When SiPdGe in P4/nmm, No. 129 is calculated with DFT-PBE, the electronic density of states near the Fermi level (within about 0.2 eV) is 0.455 states/eV per atom.
We ran DFT-r2SCAN on In<sub>2</sub>O<sub>3</sub> in C2/m, No. 12 (-2% (100) biaxial strain) and found that its maximum distance from In to its first-shell neighbors is 2.288 angstrom and its lattice strain perpendicular to the (100) planes is 1.953 %.
When SmMn<sub>2</sub>Si<sub>2</sub> in I4/mmm, No. 139 (-3% (001) biaxial strain, out-of-plane dimension fixed) is calculated with MACE-MPA-0 (machine-learned potential), the E(ε) − E(0) is 22.58 meV atom⁻¹ and the average in-plane stress (σ<sub>xx</sub> + σ<sub>yy</sub>)/2 (tensile > 0) is -7.988 GPa.
When Y<sub>2</sub>C<sub>2</sub>N<sub>4</sub>O in C2/c, No. 15 (+0.5% (001) biaxial strain) is calculated with DFT-PBE (remark: doubtful), the harmonic mean of the directional hole effective masses is 1.661 m_0.